According to r2SCAN+rVV10, LaPtAs (I41md) has a density of states within about 0.2 eV of the Fermi energy of 0.414 states/eV per atom.
According to rSCAN, NbSn₂S₂Se₄ (P3m1, #156) has a density of states within about 0.2 eV of the Fermi energy of 0.266 states/eV per atom.
According to HSE06, NbAl₂ (P6/mmm, #191) has a density of states within about 0.2 eV of the Fermi energy of 0.499 states/eV per atom and a ⟨vF⟩ of 4.599 10⁵ m/s.
At the r2SCAN-L level, L12 TiPd₃ ((001) in-plane biaxial strain of -1%) shows a density of states within about 0.2 eV of the Fermi energy of 0.619 states/eV per atom, a ⟨vF⟩ of 2.034 10⁵ m/s, an energy relative to the unstrained structure of 2.597 meV atom⁻¹ and an average in-plane normal stress (+ tensile, − compressive) of -2.678 GPa.